At the r²SCAN+D4 level, cubic Be<sub>4</sub>SeO<sub>3</sub> in P-43m, No. 215 shows a static permittivity of 11.9.

At the DFT (PBEsol) level, orthorhombic BaSr<sub>3</sub>SbBr<sub>5</sub> in Imm2, No. 44 shows a static permittivity of 9.3.

According to r2SCAN meta-GGA, tetragonal SnCd<sub>4</sub>Se<sub>5</sub> in I-4, No. 82 (+1% equibiaxial strain in (001)) has a static permittivity of 12.1.

According to r2SCAN meta-GGA, orthorhombic Ga<sub>2</sub>BP<sub>3</sub> in Cmc2<sub>1</sub>, No. 36 (-0.75% uniaxial deformation along [010]) has a static permittivity of 11.0.

At the r²SCAN+D3(BJ) level, rhombohedral MgLu<sub>2</sub>SiO<sub>6</sub> in R-3, No. 148 shows a static permittivity of 27.4.

At the DFT (PBEsol) level, Ga2O3 in R-3 shows a static permittivity of 14.5. Experimentally, Ga2O3 (β, monoclinic, C2/m) has a static permittivity of 10.

At the r²SCAN+D3(BJ) level, rhombohedral BaCaBiTaO<sub>6</sub> in R3, No. 146 shows a static permittivity of 36.7.

According to r²SCAN+D3(BJ)-ATM, monoclinic InGaSTe<sub>2</sub> in Cc, No. 9 has a static permittivity of 11.6.

According to DFT (PBEsol), orthorhombic Cs<sub>2</sub>Cu<sub>2</sub>Cl<sub>2</sub>IBr in Amm2, No. 38 has a static permittivity of 7.0.

At the r2SCAN meta-GGA level, orthorhombic Ba<sub>3</sub>SrO<sub>8</sub> in Immm, No. 71 shows a static permittivity of 15.8.

According to r2SCAN meta-GGA, monoclinic Ca<sub>2</sub>Al<sub>4</sub>SeS<sub>7</sub> in Pm, No. 6 has a static permittivity of 10.3.

At the DFT (PBEsol) level, orthorhombic InAl<sub>2</sub>NP<sub>2</sub> in Imm2, No. 44 (remark: doubtful) shows a static permittivity of 12.6.

At the r2SCAN meta-GGA level, tetragonal magnesium selenate in I-4, No. 82 ((001) in-plane biaxial strain of +1.5%, no out-of-plane cell relaxation) shows a static permittivity of 3.5.

According to DFT (PBEsol), tetragonal Zn<sub>2</sub>OS in I-42d, No. 122 (remark: doubtful) has a static permittivity of 10.5.

According to r2SCAN meta-GGA, LiLuTe2 in P-3m1 has a static permittivity of 18.1.

At the r2SCAN meta-GGA level, rhombohedral KScTe<sub>2</sub> in R-3m, No. 166 shows a static permittivity of 14.1.

According to DFT (PBEsol), OsP4 in C2221 (remark: doubtful) has a static permittivity of 23.2.

At the DFT (PBEsol) level, orthorhombic ScIn<sub>2</sub>N<sub>3</sub> in Imm2, No. 44 (remark: doubtful) shows a static permittivity of 12.6.

At the r²SCAN+D3(BJ) level, trigonal RaSrPd<sub>2</sub>O<sub>6</sub> in P3m1, No. 156 shows a static permittivity of 15.3.

At the r²SCAN+D3(BJ) level, BeCd3O4 in I-42m (remark: doubtful) shows a static permittivity of 10.7.

According to DFT (PBEsol), Ca3SnGe2Te6 in P1 (remark: doubtful) has a static permittivity of 49.4.

At the r2SCAN meta-GGA level, trigonal lithium silicofluoride in P-31m, No. 162 (at the lattice parameters of Li<sub>2</sub>TiF<sub>6</sub>) (remark: doubtful: two programs disagree under PBEsol) shows a static permittivity of 12.3.

At the DFT (PBEsol) level, Cs2SiS3 in C2/m (-2.25% uniaxial strain along [010], other dimensions held) shows a static permittivity of 7.9.

At the DFT (PBEsol) level, In2PbICl5 in P1 shows a static permittivity of 15.4.